Calculated properties

Calculations on L10 PtZn with r2SCAN yield a DOS near EF (about ±0.2 eV) of 0.213 states/eV per atom and a Fermi velocity averaged over the Fermi surface of 11.69 10⁵ m/s. With rev-vdW-DF2, we obtain for GaSe in P6_3/mmc, #194 (ε_biax = +3% in the (11-20) plane, all other strains zero) a DOS near EF (about ±0.2 eV) of 0.322 states/eV per atom, a strain energy per atom of 18.30 meV atom⁻¹ and an average in-plane normal stress (+ tensile, − compressive) of 3.885 GPa. Calculations on ordered NiSi0.25Ge0.75 in Cm, #8 with PBE+rVV10L yield a DOS near EF (about ±0.2 eV) of 0.362 states/eV per atom. Calculations on Cu2ZnSnSTe3 in P1, #1 (uniaxial [001] strain of -3.6%, laterally clamped) with PBEsol (remark: doubtful) yield a DOS near EF (about ±0.2 eV) of 0.035 states/eV per atom. Calculations on LiAgSn2 in P-3m1, #164 with PBE yield a DOS near EF (about ±0.2 eV) of 0.387 states/eV per atom and a Fermi velocity averaged over the Fermi surface of 9.337 10⁵ m/s. Calculations on ordered Ta0.5Nb0.5C in P-6m2, #187 with AM05 yield a DOS near EF (about ±0.2 eV) of 0.421 states/eV per atom and a Fermi velocity averaged over the Fermi surface of 6.327 10⁵ m/s. Calculations on Li4Au2InSn in R3m with PBEsol yield a DOS near EF (about ±0.2 eV) of 0.282 states/eV per atom. Calculations on a sheet of TaWS3Se with r2SCAN+rVV10 yield a DOS near EF (about ±0.2 eV) of 0.443 states/eV per atom. With SCAN, we obtain for TiTaWSi6 in P2 a DOS near EF (about ±0.2 eV) of 0.321 states/eV per atom. With LDA, we obtain for ZrTaCSi in R3m a DOS near EF (about ±0.2 eV) of 0.643 states/eV per atom and a Fermi velocity averaged over the Fermi surface of 3.976 10⁵ m/s. With LDA (VWN), we obtain for ordered Sn0.5Ge0.5 in I-4m2, #119 ((110) plane strained biaxially by +0.5%) a DOS near EF (about ±0.2 eV) of 0.465 states/eV per atom and a Fermi velocity averaged over the Fermi surface of 11.97 10⁵ m/s. With vdW-DF-cx, we obtain for ZrNi4Zn in F-43m, #216 ((110) plane strained biaxially by +1.6%) a DOS near EF (about ±0.2 eV) of 0.636 states/eV per atom, a strain energy per atom of 6.848 meV atom⁻¹ and an average in-plane normal stress (+ tensile, − compressive) of 5.241 GPa. Calculations on L12 AuAg3 in Pm-3m (on the lattice of MgAg3) with PBE yield a DOS near EF (about ±0.2 eV) of 0.280 states/eV per atom, an isotropic shear modulus μ (Hill approximation) of 26.50 GPa, a VRH Young's modulus of 72.76 GPa, a C11 of 115.7 GPa, a C12 of 85.17 GPa and a C44 of 38.37 GPa. With PBE, we obtain for Mn6RuPtN2 in P4/mmm, #123 ((001) plane strained biaxially by +1.5%) (remark: doubtful) a DOS near EF (about ±0.2 eV) of 0.707 states/eV per atom, a spin polarization near the Fermi level of 10.22 % and a largest local spin magnetic moment μ_spin of 3.133 μ_B. With LDA, we obtain for Hf2W2N5 in C2/m, #12 ((001) plane strained biaxially by +4.5%) a DOS near EF (about ±0.2 eV) of 0.260 states/eV per atom, a strain energy per atom of 74.44 meV atom⁻¹ and an average in-plane normal stress (+ tensile, − compressive) of 22.67 GPa. With PBEsol, we obtain for NbV in Cmmm, #65 a DOS near EF (about ±0.2 eV) of 1.537 states/eV per atom and a Fermi velocity averaged over the Fermi surface of 4.160 10⁵ m/s. Calculations on FeCoB2 in Pmn2_1, #31 ((010) plane strained biaxially by +0.75%) with PBEsol yield a DOS near EF (about ±0.2 eV) of 0.646 states/eV per atom, a spin polarization near the Fermi level of -72.08 %, a largest local spin magnetic moment μ_spin of 1.096 μ_B, a strain energy per atom of 1.167 meV atom⁻¹ and an average in-plane normal stress (+ tensile, − compressive) of 3.270 GPa. With PBEsol, we obtain for PbTaCSn in P3m1, #156 a DOS near EF (about ±0.2 eV) of 0.642 states/eV per atom. Calculations on LuZrPt4 in F-43m, #216 with rSCAN yield a DOS near EF (about ±0.2 eV) of 0.638 states/eV per atom. Calculations on TaPt2S6 in C2/m with r2SCAN+D3(BJ) yield a DOS near EF (about ±0.2 eV) of 0.500 states/eV per atom. With WC, we obtain for CoAg in P-6m2, #187 a DOS near EF (about ±0.2 eV) of 1.132 states/eV per atom, a Fermi velocity averaged over the Fermi surface of 3.037 10⁵ m/s, a spin polarization near the Fermi level of -73.99 % and a largest local spin magnetic moment μ_spin of 1.791 μ_B. With LDA, we obtain for delta-WN in P-6m2 (remark: doubtful: the k-mesh, or the interpolation on it, may be too coarse) a DOS near EF (about ±0.2 eV) of 0.497 states/eV per atom. Calculations on NiAs-type MoN in P63/mmc (+2.4% uniaxial strain along [0001], other dimensions held) with PBEsol yield a DOS near EF (about ±0.2 eV) of 0.490 states/eV per atom, a Fermi velocity averaged over the Fermi surface of 6.783 10⁵ m/s, a strain energy per atom of 13.20 meV atom⁻¹ and an axial stress under uniaxial loading (tensile positive) of 17.95 GPa. With PBEsol, we obtain for ordered Sn0.3Ge0.6Si0.1 in R3m, #160 (ε_biax = +1% in the (0001) plane, all other strains zero) a DOS near EF (about ±0.2 eV) of 0.056 states/eV per atom, a strain energy per atom of 2.076 meV atom⁻¹ and an average in-plane normal stress (+ tensile, − compressive) of 1.408 GPa. With PBE, we obtain for Rh3Ge2Se2 in R-3m a DOS near EF (about ±0.2 eV) of 0.386 states/eV per atom. When Er (P63/mmc) is measured, the ordered moment is 9 μB (hcp, for Er, neutron diffraction). Calculations on hcp Er with r2SCAN (remark: not the ground state) yield a DOS near EF (about ±0.2 eV) of 5.443 states/eV per atom, a Fermi velocity averaged over the Fermi surface of 0.585 10⁵ m/s, a spin polarization near the Fermi level of -82.01 % and a largest local spin magnetic moment μ_spin of 3.212 μ_B. With PBE, we obtain for NbSnS2Se2 in P2/m, #10 a DOS near EF (about ±0.2 eV) of 0.460 states/eV per atom. With PBE+SOC, we obtain for AgCdInSb2 in Cmc21 a DOS near EF (about ±0.2 eV) of 0.359 states/eV per atom. Calculations on CrNbCSi in R3m (-0.8% biaxial strain in the (0001) plane) with PBEsol yield a DOS near EF (about ±0.2 eV) of 0.930 states/eV per atom, a Fermi velocity averaged over the Fermi surface of 2.647 10⁵ m/s, a spin polarization near the Fermi level of -9.02 %, a largest local spin magnetic moment μ_spin of 0.227 μ_B, a strain energy per atom of 1.530 meV atom⁻¹ and an average in-plane normal stress (+ tensile, − compressive) of -2.344 GPa. With LAK, we obtain for Ru2Ni in P-3m1, #164 a DOS near EF (about ±0.2 eV) of 1.366 states/eV per atom and a Fermi velocity averaged over the Fermi surface of 3.741 10⁵ m/s. Calculations on SrAl2PbO6 in P4/mmm, #123 with PW91 yield a DOS near EF (about ±0.2 eV) of 0.709 states/eV per atom. Calculations on AgGaTe2 in R3m, #160 with r2SCAN+rVV10 yield a DOS near EF (about ±0.2 eV) of 0.527 states/eV per atom and a Fermi velocity averaged over the Fermi surface of 6.506 10⁵ m/s.